DFT results

At the DFT-PBE level, CoGe (R-3m) shows a DOS within ~0.2 eV of EF of 0.822 states/eV per atom, an average band velocity magnitude at EF of 3.447 10⁵ m/s, a spin polarisation in the vicinity of the Fermi level of -16.59 % and a largest atomic spin magnetic moment of 0.195 Bohr magnetons.

At the HSE06@PBE level, ordered Ge0.5Si0.5O2 (#65) (+2% strain along [001], no Poisson relaxation) shows a calculated min. direct gap of 4.520 eV.

At the r2SCAN+rVV10 level, Mg2ZrSiO6 (#146) shows a calculated min. direct gap of 5.311 eV.

According to DFT-PBE, Pb2RuSnO6 (P4/mmm) has a DOS within ~0.2 eV of EF of 0.379 states/eV per atom, a spin polarisation in the vicinity of the Fermi level of -1.29 % and a largest atomic spin magnetic moment of 0.917 Bohr magnetons.

At the DFT-HSE06 level, ordered In0.25Ga0.25Al0.5N (#156) shows a calculated min. direct gap of 2.112 eV.

At the DFT-PBEsol level, the sodium manganese vanadium oxide Na2Mn3VO8 (#166) shows a DOS within ~0.4 eV of EF of 0.505 states/eV per atom, a spin polarisation in the vicinity of the Fermi level of 2.67 % and a largest atomic spin magnetic moment of 2.697 Bohr magnetons.

According to MACE-MPA-0 (machine-learned potential), BaSrHfPbO6 (#25) has a cell volume per atom of 15 Å³ per atom.

According to DFT (LDA), the zirconium molybdenum silicide ZrMoSi4 (#3) (+1.6% strain along [001], no Poisson relaxation) has a DOS within ~0.4 eV of EF of 0.303 states/eV per atom, an E_strain of 3.401 meV per atom and a σ (uniaxial, tension positive) of 4.696 GPa.